At the DFT (r2SCAN) level, beryllium interstitial at the Sb-core 90-degree Shockley partial in cubic GaSb (F-43m) (Burgers vector 1/6⟨112⟩, line along ⟨110⟩, glide plane (111), core structure: glide set, with the double-period reconstruction, one defect per 17.3 Å of line) (remark: this method missed its lab check in Si; the core shifts or is rebuilt, so it depends on the defects' spacing; includes the potential of a charged line, which depends on the cell) shows a binding energy to the dislocation (positive if they attract, Fermi level 0.07 eV above the valence band) of 1.04 eV and a binding energy to the dislocation (positive if they attract, Fermi level 0.35 eV above the valence band) of 1.60 eV.
At the DFT (PBEsol) level, O interstitial at the 60° 1/2⟨110⟩ dislocation in cubic Au (Fm-3m) (b = 1/2⟨110⟩, line direction ⟨110⟩, slip plane (111), defect spacing of 8.7 Å along the line) (remark: the same calculation in r2SCAN missed its lab check in other metals) shows a binding energy to the dislocation (positive if they attract) of 0.57 eV.
According to dielectric-dependent r2SCAN hybrid on r2SCAN geometries, Cr_Si at the Si core of the vacancy-type Frank partial dislocation in hexagonal SiC (P6_3mc) (4H polytype, b = 1/4[0001], line direction ⟨11-20⟩, fault plane (0001), lowest-energy core found, one defect every 12.3 Å along the line) (remark: the same calculation in r2SCAN missed its lab check in Si) has a binding energy to the dislocation (positive if they attract, Fermi level at mid-gap, charge -1 at the core and 0 in the bulk) of 1.40 eV.
At the DFT (r2SCAN) level, H interstitial at the In core of the perfect 60° dislocation in cubic InP (F-43m) (Burgers vector 1/2⟨110⟩, line along ⟨110⟩, glide plane (111), core structure: glide set, with a 5/7 ring and a single period, one defect per 16.7 Å of line) (remark: this method missed its lab check in Si; includes the potential of a charged line, which depends on the cell) shows a binding energy to the dislocation (positive if they attract, Fermi level 0.22 eV above the valence band) of 0.48 eV and a binding energy to the dislocation (positive if they attract, Fermi level 0.89 eV above the valence band) of 1.12 eV.
At the dielectric-dependent r2SCAN hybrid on r2SCAN geometries level, Ca interstitial at the perfect 60° dislocation in cubic Si (Fd-3m) (Burgers vector 1/2⟨110⟩, line along ⟨110⟩, glide plane (111), core structure: glide set, with a 5/7 ring and its core atoms paired along the line, one defect per 15.4 Å of line) (remark: the same calculation in r2SCAN missed its lab check) shows a binding energy to the dislocation (positive if they attract, charge +2) of 2.93 eV.
According to r2SCAN on PBEsol geometries, oxygen interstitial at an edge dislocation with Burgers vector b = 1/2⟨110⟩ in cubic Ag (Fm-3m) (b = 1/2⟨110⟩, line direction ⟨112⟩, slip plane (111), defect spacing of 9.9 Å along the line) (remark: this method missed its lab check) has a binding energy to the dislocation (positive if they attract) of 0.39 eV.
At the dielectric-dependent r2SCAN hybrid on r2SCAN geometries level, interstitial Li at the As core of the perfect 60° dislocation in GaAs (F-43m) (Burgers vector 1/2⟨110⟩, line along ⟨110⟩, glide plane (111), core structure: glide set, with a 5/7 ring and a single period, one defect per 16.0 Å of line) (remark: the same calculation in r2SCAN missed its lab check in Si; includes the potential of a charged line, which depends on the cell) shows a binding energy to the dislocation (positive if they attract, charge +1) of 0.66 eV.
At the DFT (r2SCAN) level, Si on Al's site at the As core of the 90° Shockley partial in AlAs (F-43m) (Burgers vector 1/6⟨112⟩, line along ⟨110⟩, glide plane (111), core structure: glide set, with the double-period reconstruction, one defect per 16.1 Å of line) (remark: this method missed its lab check in Si; includes the potential of a charged line, which depends on the cell) shows a binding energy to the dislocation (positive if they attract, Fermi level 0.78 eV above the valence band) of 0.02 eV and a binding energy to the dislocation (positive if they attract, Fermi level 1.18 eV above the valence band) of 1.51 eV.